Computed values

a-InGaZnO₄ at a low density of 4.75 g/cm³, O atom (bonded to 1 In and 2 Zn; 3.29 Å from the defect) at interstitial H (charge -1; as H on metal; nearest metals In at 1.7 Å, Zn at 2.8 Å, Ga at 3.6 Å and Ga at 3.8 Å) by DFT-r2SCAN (remark: not checked against measurements; a learned potential made the glass; usually not the lowest form at this charge; without the cell's charged background, about 0.2 eV higher per unit of positive charge; with the core hole its sign may differ) -> initial-state O 1s binding-energy shift (relative to its element's mean in the defect-free film) -0.71 eV, initial-state O 1s binding-energy shift (relative to the same atom without the defect) -0.13 eV
Al(EtCp) adsorbed on Al/Co-terminated CoAl(110) by optB88-vdW//rev-vdW-DF2 (remark: the same calculation in rev-vdW-DF2 missed its lab check) -> adsorption energy (negative if bound) -3.17 eV, formation energy (against Al(s), CH4(g) and H2(g)) 4.55 eV
amorphous SiO2 with 4.1 OH per nm², band of the O-H stretch of OH bonded to Si (one mode per cell) at the reacting site after the step O-H* + O-SiMe2(NMe2)* → (O)2SiMe2* + HNMe2 (earlier: SiMe2(NMe2)2 binds at O-H and loses NMe2 as HNMe2), 1.5 nm² cell by r2SCAN+rVV10 (remark: not checked against measurements; one small patch, and a learned potential made the glass; the product may have lower forms) -> infrared intensity (per cell, field normal to the surface) 42 km/mol
Cl-terminated Si(001)-(2×1) except at the reaction site, reaction Si2H6(g) → Si2H5* + H* (dissociative adsorption) at the two atoms of one dimer (bare Si and bare Si), cell cross-section 2.36 nm² parallel to the surface by transition-state theory on HSE06-D3(BJ)//r2SCAN+rVV10 (remark: r2SCAN+rVV10 missed its lab check on barriers) -> log10 of the rate of crossing the barrier in s⁻¹ (from the gas at 1 Torr, per free site, 600 °C) 4.7, log10 of the rate of crossing the barrier in s⁻¹ (from the gas at 1 Torr, per free site, 800 °C) 4.2, log10 of the rate of crossing the barrier in s⁻¹ (from the gas at 1 Torr, per free site, 1000 °C) 3.8, log10 of the rate constant of crossing the barrier in s⁻¹ (from the adsorbed state, 400 °C) 10.7, log10 of the rate constant of crossing the barrier in s⁻¹ (from the adsorbed state, 600 °C) 11.1, log10 of the rate constant of crossing the barrier in s⁻¹ (from the adsorbed state, 800 °C) 11.3
Ru(0001) (clean surface), tricarbonyl(trimethylenemethane)ruthenium adsorbed on a full inhibitor layer of bis(dimethylamino)dimethylsilane (bound by SiMe2(NMe2)2 → SiC6H17N2* + ½ H2; 1.9 per nm²), less one molecule per cell,, cell footprint 1.57 nm² by transition-state theory on optB88-vdW//r2SCAN+rVV10 (remark: not checked against measurements; with estimated vibrations) -> Arrhenius activation energy of molecular desorption (250 °C) 2.52 eV, log10 of the rate constant of molecular desorption in s⁻¹ (150 °C) -11.8, log10 of the rate constant of molecular desorption in s⁻¹ (250 °C) -6.1, log10 of the rate constant of molecular desorption in s⁻¹ (350 °C) -2.2
ZnTe (F-43m), S on Te's site at the intrinsic stacking fault on (111), charge 0 by DFT-r2SCAN (remark: not checked against measurements) -> segregation energy (on the site nearest the fault plane, negative if bound) 0.017 eV, segregation energy (on the lowest site near the fault, negative if bound) 0.006 eV, change in the fault energy per 1% of sites (estimated for a dilute random solution) -0.1 mJ/m²
HfO₂(1̄11) (monoclinic, hydroxylated, 2.3 terminal OH nm⁻² + 2.3 bridging OH nm⁻²), C atom (bonded to H and 2 N; C-N 1.33 Å) of intact adsorbed 1,2,4-triazole, θ = 0.76 nm⁻² by r2SCAN ΔSCF on r2SCAN+rVV10 geometries (remark: its lab check passed, but had no case like this) -> core-level C 1s binding energy (from the vacuum level of the adsorbate-free surface, calibrated to one measured line) 292.09 eV
cubic InSb (F4̄3m), As substituting for In at an intrinsic stacking fault (ISF) on (111), defect charge 0, its bulk site taken as zero by PBEsol on rescaled r2SCAN geometries (VASP) (remark: not checked against measurements; the reference site may not be converged) -> site energy (0.5 Å from the fault's middle towards the cation face, in hexagonal stacking) -0.040 eV, site energy (3.3 Å from the fault's middle towards the anion face, in hexagonal stacking) -0.007 eV
Ca/Ti co-substituted wurtzite AlN with cation-site fractions of 4.17% Ca and 4.17% Ti, fully relaxed, single Al₄₄Ca₂Ti₂N₄₈ SQS by DFT-HSE06 -> longitudinal sound speed along c at open circuit 10.49 km/s
interstitial H at the coincidence interface of C54 TiSi2(001) with Ru(0001), most stable site, one solute atom per 0.79 nm², matched at 1:3 surface cells, rotated by 29.9°, Ru strained by 2% and 1.4%, with a the shortest axis and c the longest by DFT-r2SCAN (remark: an idealized interface, with no sites tried inside the Ru) -> shortest H-Si distance from the solute 1.79 Å, shortest H-Ti distance from the solute 1.81 Å, Bader charge of the H solute -0.67 e, Voronoi volume of the H solute 8.1 Å³
reaction Ti(N(CH3)2)3(Cp)* → Ti(cyclo[CCHCHCHCH])(N(CH3)2)3* + H* on Al-terminated Al3Ti(110) by rev-vdW-DF2 (remark: this method missed its lab check) -> activation barrier from the adsorbed reactant 1.06 eV, energy of the transition state relative to the gas-phase reactant -0.05 eV
clean TiN(100), bis(cyclopentadienyl)ruthenium adsorbed on a full inhibitor layer of butanethiol (bound by BuSH → C4H9S* + ½ H2; 5.6 per nm²), less one molecule per cell,, cell footprint 1.78 nm² by transition-state theory on optB88-vdW//r2SCAN+rVV10 (remark: not checked against measurements; the reference layer relaxed to a lower form; with estimated vibrations) -> Arrhenius activation energy of molecular desorption (250 °C) 0.55 eV, log10 of the rate constant of molecular desorption in s⁻¹ (150 °C) 9.7, log10 of the rate constant of molecular desorption in s⁻¹ (250 °C) 11.0, log10 of the rate constant of molecular desorption in s⁻¹ (350 °C) 11.8